Computed values

rubidium potassium selenide (RbKSe5) in Cm, (010) facet, 12.6 Å thick film by GGA-PBEsol -> ionisation energy 4.4 eV
intermetallic Nb6WIr in Amm2, neutral H interstitial, relative to the pure elements, supercell of 32 atoms by PET-MAD-S 1.6 (machine-learned potential) -> formation enthalpy -0.2 eV